Calculations on nitrogen at an interstitial site (N_i) in SrLaSc3RuSn2 in P4mm, tetragonal with r2SCAN meta-GGA yield a binding energy (BE) of one additional N atom of 4.39 eV, an excess volume of the cell with one added N atom over the pristine cell of -2.9 Å3 and a M_tot(host cell + one N atom) − M_tot(host cell) of -0.60 μ_B. With r²SCAN+rVV10, against HSE06's band edges, we obtain for hydrogen at an interstitial site (H_i) in CuGaTe2 in Pna21, orthorhombic a donor ionization energy ΔED from the conduction band edge of 1.05 eV, an energy of the defect's acceptor level (E_VBM = 0) of 0.41 eV, a deepest defect energy level (above the VBM or below the CBM, whichever is closer) of 0.41 eV and a H⁺ interstitial formation energy at the valence band edge of 1.54 eV. With r2SCAN meta-GGA, we obtain for Ta2O5(100) surface in C2/m, monoclinic a specific surface energy of 0.8 J m-2. Calculations on Sc10RuRhPd6CuHg in P4/nmm, tetragonal with r2SCAN meta-GGA yield a calculated energy band gap of 0.0 eV. With r²SCAN+D4, we obtain for Si2Te3I2 in P-4, tetragonal an elastic shear modulus of 4 GPa and a Young's modulus E of 9 GPa. With r²SCAN+rVV10, we obtain for MgF2 in P-3m1 a volumetric mass density of 2.97 g/cm3 and a cohesive energy of 4.93 eV/atom. When MgF2 (P42/mnm) is measured, the cohesive energy is 336.82 kcal/mol (single crystal, atomization enthalpy at 298.15 K). When MgF2 (sellaite, P42/mnm) is measured, the density is 3.148 g/cm³ (artificial material). Calculations on Ca3N2 in C2/m, monoclinic with HSE06 hybrid DFT yield a calculated energy band gap of 1.2 eV. Experiment gives Ca3N2 (α, anti-bixbyite, Ia-3) a band gap of 1.55 eV. With r2SCAN meta-GGA, we obtain for the (11-23) surface of Ga16Al15Si2As31 in R3m (remark: may be polar) a specific surface energy of 0.9 J m-2. With r²SCAN+rVV10, we obtain for Ta3WSe8 in Cm, monoclinic (remark: the magnetic order is undecided) a net magnetization of 0.1 μB/atom. With r²SCAN+rVV10, we obtain for TaNbS6 in P-1, triclinic a formation energy per atom of -0.9 eV/atom. With r2SCAN meta-GGA, we obtain for Li2BaAl2O2N2 in P4/m, tetragonal an elastic shear modulus of 69 GPa and a Young's modulus E of 169 GPa. With r2SCAN meta-GGA, we obtain for CaPbMgTe3 in P3m1, trigonal a net magnetization of 0.0 μB/atom. With r2SCAN meta-GGA, we obtain for NiIrP6 in C2/m, monoclinic an elastic shear modulus of 98 GPa and a Young's modulus E of 241 GPa. Calculations on NaTi4Ta14Re16Bi4 in P4/mmm, tetragonal with r2SCAN meta-GGA yield a volumetric mass density of 15.44 g/cm3, an energy relative to the most stable decomposition products of 23 meV/atom, a cohesive energy of 7.14 eV/atom and a D(EF) of 0.21 per eV per atom. Calculations on AuNb2S4 in R-3m, rhombohedral with r²SCAN+rVV10 yield a formation energy per atom of -1.1 eV/atom. With r²SCAN+rVV10, we obtain for ZnIn2SnN4 in I-4, tetragonal a net magnetization of 0.0 μB/atom. Calculations on Ni27MnO28 in C2/m with r²SCANh yield a formation energy per atom of -1.5 eV/atom. Calculations on Ba10Ga4O in I222, orthorhombic with r²SCAN+rVV10 yield a volumetric mass density of 4.67 g/cm3, an energy relative to the most stable decomposition products of 107 meV/atom, a cohesive energy of 3.03 eV/atom and a D(EF) of 0.55 per eV per atom. With r2SCAN meta-GGA, we obtain for TaFeGe in F-43m an average volume per atom of 16 Å³ per atom. Calculations on NaBa4B3N6 in Im-3m, cubic with r²SCAN+rVV10 yield a net magnetization of 0.0 μB/atom. Calculations on Y3Zr4O12F in R3 with HSE06 hybrid DFT yield a calculated energy band gap of 5.9 eV. With r²SCAN+U, we obtain for Fe2Cr3O12(01-1) surface in P-1, triclinic an ionization potential of 8.6 eV. Calculations on K4Ba4Bi4HfSn3O24 in I4mm with HSE06 hybrid DFT yield a calculated E_gap with SO coupling of 0.81 eV. Calculations on BaSrBe4N4 in P4/mmm, tetragonal with r²SCAN+rVV10 yield a volumetric mass density of 5.10 g/cm3, an energy relative to the most stable decomposition products of 62 meV/atom and a cohesive energy of 5.05 eV/atom.